Simulation summary

PBEsol predicts that K$_{2}$MgGeSe$_{3}$S [Cm] has a mean electron mass of 0.54 m_e. r2SCAN predicts that ordered Ba$_{0.25}$Sr$_{0.25}$Ca$_{0.5}$S [Cmmm] (remark: doubtful) has a mean electron mass of 0.44 m_e. r2SCAN gives InGaV2O8 [C2/m] (remark: doubtful) a mean electron mass of 3.17 m_e. PBEsol gives ordered Zn$_{0.5}$Cd$_{0.5}$GeP$_{1.5}$As$_{0.5}$ [P1] a mean electron mass of 0.07 m_e. OFR2 predicts that Zr3S2Se4 [P3m1] has a mean electron mass of 0.56 m_e. PBEsol gives MgZn4SSe4 [R3m] a mean electron mass of 0.12 m_e. TPSS gives sodium molybdenum fluoride (Na$_{2}$MoF$_{5}$) [P4/mmm] (remark: not the ground state) a mean electron mass of 0.63 m_e. PBEsol predicts that ordered In$_{0.2}$Al$_{0.8}$As$_{0.8}$Sb$_{0.2}$ [I$\bar{4}$m2] has a mean electron mass of 0.09 m_e. r2SCAN predicts that CaMgC3 [Pmn21] has a mean electron mass of 0.57 m_e. optB88-vdW predicts that SrCu2SiS4 [I-42m] has a mean electron mass of 0.26 m_e. WC predicts that RbCu$_{3}$TeSe [P3m1] has a mean electron mass of 0.45 m_e. r2SCAN+D3(BJ)-ATM predicts that lithium bismuth titanium oxide (LiBiTi$_{2}$O$_{6}$) [P4mm] (remark: doubtful) has a mean electron mass of 1.05 m_e. PBEsol gives MgScAlHfN$_{4}$ [P2/m] a mean electron mass of 0.31 m_e. PBEsol predicts that ordered Mg$_{0.5}$Hg$_{0.25}$Zn$_{0.25}$S [P$\bar{4}$m2] has a mean electron mass of 0.19 m_e. WC predicts that the Li-Zr-Pt-In compound LiZrPtIn [F$\bar{4}$3m] has a mean electron mass of 1.36 m_e. r2SCAN gives KRb3Ag2Sb2 [Pm] a mean electron mass of 0.42 m_e. vdW-DF-cx gives MgNaAgSnS$_{4}$ [I$\bar{4}$] a mean electron mass of 0.22 m_e. PBEsol gives CsLi2TeI [I4mm] a mean electron mass of 0.43 m_e. r2SCAN gives Au2InAlS2Se2 [C2] a mean electron mass of 0.28 m_e. r2SCAN+D4 predicts that barium strontium bismuth bromide (BaSrBiBr) [R$\bar{3}$m] has a mean electron mass of 0.23 m_e. r2SCAN predicts that Ba3As3P3N8O6 [P1] has a mean electron mass of 0.57 m_e. TASK predicts that ordered AsSeBr$_{0.75}$Cl$_{0.25}$ [Cm] has a mean electron mass of 0.48 m_e. LDA predicts that gold aluminum selenide (AuAlSe$_{2}$) [P4$_{2}$/m] has a mean electron mass of 0.39 m_e. r2SCAN predicts that KLaSi$_{2}$O$_{6}$ [Fm$\bar{3}$m] has a mean electron mass of 0.33 m_e. r2SCAN predicts that Al3PAs2 [Pmm2] has a mean electron mass of 0.31 m_e. r2SCAN gives Ba$_{2}$AgSbO$_{6}$ [I4/m] a mean electron mass of 2.29 m_e. PBEsol gives strontium scandium oxide (SrSc$_{2}$O$_{4}$) [Ama2] a mean electron mass of 0.54 m_e. HSE06 gives strontium yttrium scandium telluride (SrYScTe$_{4}$) [P2/m] a mean electron mass of 0.38 m_e. GLLB-SC predicts that HgZn2Te3 [P3m1] has a mean electron mass of 0.05 m_e. vdW-DF-cx gives ordered In$_{0.5}$Al$_{0.5}$Sb$_{0.25}$As$_{0.75}$ [Cm] (remark: doubtful: the gap is so narrow that the bands may be inverted) a mean electron mass of 0.04 m_e. r2SCAN predicts that Rb3LuBr6 [R-3] has a mean electron mass of 0.41 m_e. WC predicts that strontium zinc sulfide (Sr$_{4}$ZnS$_{5}$) [I4/mmm] has a mean electron mass of 0.32 m_e.